DFT results

Q: What does DFT (PBEsol) give for perovskite-phase KTaO₃ ((001) epilayer, +3% equibiaxial strain, Amm2, pseudocubic axes chosen so that a ≤ b) (remark: not checked against measurements; the soft mode is very sensitive to the pseudopotentials)?
A: The ionic polarization from formal charges is 26.3 μC/cm².

Task: estimate the r²SCAN+rVV10 result for the reaction SiH4(g) + H* → SiH3* + H2(g) (exchange with a surface group; the molecule's H atom bonds to the surface group's H atom, and the rest of the molecule stays on the surface) at a surface N atom on AlN(000-1) surface with hydrogen adatoms (θ(H) = 3/4, in-plane cell area 1.00 nm²) (remark: not checked against measurements).
Answer: activation barrier (from the adsorbed state) 0.71 eV, transition-state energy (relative to the separated reactants) 0.35 eV, reverse barrier (from the adsorbed products) 0.75 eV and overall barrier (largest rise from any state to a later one, desorption included) 0.71 eV

Task: estimate the PBE0-D3(BJ)//ωB97X-D3(BJ) result for the gas-phase dissociative electron attachment e⁻ + Ta(NEt2)2 → Ta(NEt2) + NEt2⁻ (remark: not checked against measurements).
Answer: thermochemical threshold energy at 0 K 3.33 eV

Task: estimate the r²SCAN with semicore states result for an O atom (bonded to 2 In and 2 Zn at 1.98 to 2.23 Å) in InGaZnO₄ (amorphous) (pristine, quenched model 6) (remark: such values missed their lab check; a learned potential made the glass).
Answer: quadrupole coupling C_Q of ¹⁷O -1.84 MHz